amorphous Ta57Bi43 oxide | r²SCAN with HSE06's shift (remark: a learned potential made the glass) | calculated Tauc gap: 4.07 eV | refractive index at 633 nm: 2.254
amorphous hafnium silicon aluminum oxynitride (Si/(Hf+Si+Al) = 0.34, Al/(Hf+Si+Al) = 0.11, N/(N+O) = 0.5) | r²SCAN with HSE06's shift (remark: a learned potential made the glass) | calculated Tauc gap: 3.67 eV | refractive index at 633 nm: 2.190
a-Se0.58As0.23Sb0.19 | r²SCAN with HSE06's shift (remark: a learned potential made the glass) | refractive index at 1550 nm: 3.081
a-Hf0.64Sc0.22Al0.14O1.82 | r²SCAN+rVV10 (remark: a learned potential made the glass) | density: 7.747 g/cm³ | Young's modulus: 152 GPa | mean coordination of the cations: 6.17 | mean bond length: 2.080 Å | formation energy: -3.69 eV/atom
amorphous aluminum boron oxynitride (B/(Al+B) = 0.37, N/(N+O) = 0.32) | r²SCAN with HSE06's shift (remark: a learned potential made the glass) | calculated Tauc gap: 5.38 eV | refractive index at 633 nm: 1.747
a-Zn0.39In0.31Zr0.3O1.45 | r²SCAN with HSE06's shift (remark: a learned potential made the glass) | refractive index at 633 nm: 2.082
amorphous silicon-carbon-nitrogen-hydrogen (41 at.% Si, 24 at.% C, 17 at.% N and 18 at.% H, mass density 2.388 g cm⁻³) | r²SCAN+rVV10 (remark: a learned potential made the glass) | Young's modulus: 166 GPa | mean bond length: 1.870 Å | formation energy: -0.231 eV/atom | pressure: -5.5 GPa
a-Ti0.45Hf0.31W0.15Ta0.09O2.19 | r²SCAN (remark: a learned potential made the glass) | static dielectric constant: 20.2